{"compound": "Sr2CrTcO6", "space_group": "I4/m", "method": "r2SCAN+U", "net magnetic moment [μB per atom]": 0.10}
{"compound": "Cs4PbO4", "space_group": "Cmcm", "method": "r2SCAN", "net magnetic moment [μB per atom]": 0.00}
{"compound": "H2B4O7", "space_group": "P21", "method": "r2SCAN", "net magnetic moment [μB per atom]": 0.00}
{"compound": "Nb3Co10Al8Ge3", "space_group": "P-4m2", "method": "r2SCAN", "net magnetic moment [μB per atom]": 0.00}
{"compound": "Rh2GeTe2", "space_group": "P63/mmc", "method": "r2SCAN+rVV10", "net magnetic moment [μB per atom]": 0.00}
{"compound": "CsMnCrI6", "space_group": "Cmcm", "method": "r2SCAN", "net magnetic moment [μB per atom]": 0.89}
{"compound": "MnGe", "space_group": "P63/mmc", "method": "r2SCAN", "net magnetic moment [μB per atom]": 1.53, "measured": "MnGe (B20, P213): saturation moment per atom 0.95 μB (in a saturating field, 5 K, approximate; field-induced technical saturation above about 13 T, helimagnet, magnetization curves)"}
{"compound": "KBH4", "space_group": "P4/nmm", "method": "PBE", "net magnetic moment [μB per atom]": 0.00}
{"compound": "Ti2CrB6", "space_group": "P6/mmm", "method": "r2SCAN", "net magnetic moment [μB per atom]": 0.22}
{"compound": "Rb3AgO2", "space_group": "C2/c", "method": "r2SCAN", "net magnetic moment [μB per atom]": 0.00}
{"compound": "TlFeBr3", "space_group": "Pnma", "method": "r2SCAN+U", "net magnetic moment [μB per atom]": 0.00}
{"compound": "NaSrRe3O12", "space_group": "P63/m", "method": "HSE06", "net magnetic moment [μB per atom]": 0.00}
{"compound": "Zr2BI2", "space_group": "P-3m1", "method": "r2SCAN+rVV10", "net magnetic moment [μB per atom]": 0.00}
{"compound": "Ti4Co9Be5", "space_group": "P-3m1", "method": "r2SCAN", "net magnetic moment [μB per atom]": 0.00}
{"compound": "Cs2CuMnCl6", "space_group": "I4/mmm", "method": "PBE", "net magnetic moment [μB per atom]": 0.40}
{"compound": "LiYTe2", "space_group": "Fm-3m", "method": "PBE", "net magnetic moment [μB per atom]": 0.00}
{"compound": "NaLu(SO4)2", "space_group": "P21/m", "method": "r2SCAN", "net magnetic moment [μB per atom]": 0.00}
{"compound": "Cs3AuO2", "space_group": "P42/mnm", "method": "r2SCAN+rVV10", "net magnetic moment [μB per atom]": 0.00}
{"compound": "Na5InS4", "space_group": "I-42d", "method": "r2SCAN", "net magnetic moment [μB per atom]": 0.00}
{"compound": "Zr6Rh2Cu", "space_group": "I4/mcm", "method": "r2SCAN", "net magnetic moment [μB per atom]": 0.00}
{"compound": "PrIrPtB", "space_group": "P3212", "method": "PBE", "remark": "4f moments left out", "net magnetic moment [μB per atom]": 0.00}
{"compound": "MnRuO4", "space_group": "P21/c", "method": "r2SCAN+U", "net magnetic moment [μB per atom]": 0.00}
{"compound": "NiH", "space_group": "Pm-3m", "method": "PBE", "net magnetic moment [μB per atom]": 0.11}
{"compound": "SnBiAsTe", "space_group": "P21/m", "method": "rev-vdW-DF2", "net magnetic moment [μB per atom]": 0.00}